DFT results

3C-SiC [F-43m], Mg on C's site, neutral, Mg relaxed off the site, like an interstitial beside a vacancy; PBEsol (partly with r2SCAN force constants) + T-matrix (remark: not checked against measurements; from a small supercell, whose images affect the defect strongly); lowest phonon scattering resonance frequency (sharp or broad) from phase-shift analysis 4.4 THz
indium gallium zinc oxide [R3m, no. 160], aluminum on the gallium site (Al_Ga), ordered model, charge q = 0; PBEsol (partly with r2SCAN force constants) + T-matrix (remark: not checked against measurements; the real, disordered material conducts heat much less well); lowest phonon scattering resonance frequency (sharp or broad) from phase-shift analysis 4.7 THz